CoGa4Al (I4/mcm), Sn substituting for Al, 1 in 4
functional: DFT-PBEsol
density of states within about 0.4 eV of the Fermi level: 0.368 states/eV per atom

hexagonal GeSi₂C₂Sn (P6₃mc), Sb on the Sn site, 1 in 8
functional: HSE03
density of states within about 0.4 eV of the Fermi level: 0.146 states/eV per atom

tetragonal YSc₂Zn (P4/mmm), Mg on the Zn site, 1 in 8
functional: DFT (r2SCAN)
density of states within about 0.4 eV of the Fermi level: 1.182 states/eV per atom

tetragonal VFe₄Ga₃ (I4/mmm), Zn on the Ga site (site 2 of 2), 1 in 15
functional: DFT-PBEsol
density of states within about 0.4 eV of the Fermi level: 0.926 states/eV per atom
spin polarisation near the Fermi level: -36.18 %
net spin moment of the cell: 6.369 μB
largest spin moment on one atom: 0.626 μB

orthorhombic Pd₃S (Cmcm), Te on the S site, 12.5% Te
functional: optPBE-vdW
density of states within about 0.4 eV of the Fermi level: 0.608 states/eV per atom

B2 CaCd (Pm-3m)
functional: hybrid DFT (HSE06)
density of states within about 0.4 eV of the Fermi level: 0.577 states/eV per atom

tetragonal Mg₃RhAg₂ (P4/mmm)
functional: DFT-PBEsol
density of states within about 0.4 eV of the Fermi level: 0.314 states/eV per atom

CaLa4Ag5 (P4/mmm), neutral Ag-on-Ca antisite, 40-atom cell
functional: DFT-PBEsol
density of states within about 0.4 eV of the Fermi level: 0.968 states/eV per atom

cubic sodium nitride (Pm-3m)
functional: revTPSS
density of states within about 0.4 eV of the Fermi level: 0.663 states/eV per atom

Sc2C (P-3m1)
functional: r2SCAN+D3(BJ)
density of states within about 0.4 eV of the Fermi level: 0.722 states/eV per atom

Ag2IrF6 (P-31m), neutral F vacancy, 27-atom cell
functional: DFT-PBEsol
density of states within about 0.4 eV of the Fermi level: 0.632 states/eV per atom
spin polarisation near the Fermi level: -33.14 %
net spin moment of the cell: 2.001 μB
largest spin moment on one atom: 0.379 μB

orthorhombic Sc₅BiTe₄ (Immm), neutral Sc-site vacancy (site 3 of 3), 30-atom cell
functional: DFT-PBEsol
density of states within about 0.4 eV of the Fermi level: 0.614 states/eV per atom